DFT results

Compound	System	Theory	Quadrupole coupling eQVzz/h of ⁶⁹Ga [MHz]	Net spin on the atom (in its Voronoi cell) [electrons]
wurtzite gallium mononitride	point defect N$_{Ga}$, charge +3, spin 1/2, about Cs symmetry, nucleus: Ga with 4 N at 1.94 to 1.96 Å, 3.49 Å from the atom with the most spin	r²SCAN on HSE06 geometries	4.06	-0.002